Calculated properties

[transition-state theory on ωB97M-V//r2SCAN+rVV10] OH-terminated amorphous HfO₂ (6.7 OH nm⁻²), B2H6 adsorbed, 1.19 nm² surface unit cell, gas-phase pressure of 10 Pa (remark: not checked against measurements; one patch of a glass that a learned potential made): log10 of the equilibrium fractional coverage by the intact molecule at 250 °C, ignoring reactions = -5.6